{"compound": "MnAu3Ga", "space_group": "#63", "method": "r2SCAN", "largest spin moment within a sphere [μB]": 4.19}
{"compound": "SrZnP", "space_group": "#62", "method": "r2SCAN", "mean Bader charge (Sr) [e]": 1.43, "mean Bader charge (Zn) [e]": 0.08, "mean Bader charge (P) [e]": -1.50}
{"compound": "BaAs", "space_group": "#12", "method": "r²SCAN+rVV10", "electron density of states mass [m_e]": 1.3, "effective density of conduction states at 300 K [per cm³]": 3.8e+19, "distance to the next conduction band [eV]": 0.31, "hole mass [m_e]": 0.28, "hole density of states mass [m_e]": 0.36, "effective density of valence states at 300 K [per cm³]": 5.4e+18}
{"compound": "Ba2Pd4In5", "space_group": "#69", "method": "r2SCAN", "states at the Fermi level [per eV per atom]": 0.49}
{"compound": "ScCoZn2", "space_group": "#63", "method": "r2SCAN", "resistivity times mean free path along worst axis [×10⁻¹⁶ Ω m²]": 22.0}
{"compound": "Mg3In2Ga4", "space_group": "C2/c", "method": "r2SCAN", "states at the Fermi level [per eV per atom]": 0.35}
{"compound": "NaMgTiCl6", "space_group": "#15", "method": "r²SCAN+U shifted to the HSE06 gap", "calculated onset above band gap [eV]": 0.18, "onset of direct absorption at 10 per μm [eV]": 4.61, "direct absorption at 589 nm [per μm]": 0.00, "efficiency of an ideal solar cell 0.5 μm thick by direct absorption [%]": 2.3}
{"compound": "Gd(C2O4)Cl·3H2O", "space_group": "#14", "method": "r²SCAN+rVV10", "volume [Å³ per atom]": 10.4}